Computed values

1. ordered Mg0.5Zn0.5MoN2 (P-3m1): r2SCAN shifted to the HSE06 gap calculated optical absorption onset relative to Eg 1.28 eV, direct optical absorption onset E_onset at 10 μm⁻¹ 2.86 eV, α_dir(589 nm) 0.00 per μm, maximum theoretical PV efficiency for a 0.5-micrometer-thick absorber (direct absorption only) 4.3 %
2. Y2Pd3Si2 (C2/m): r2SCAN meta-GGA stiffness coefficient c11 194 GPa, stiffness coefficient c12 104 GPa, stiffness coefficient c13 52.4 GPa, stiffness coefficient c22 176 GPa, stiffness coefficient c23 102 GPa, stiffness coefficient c33 229 GPa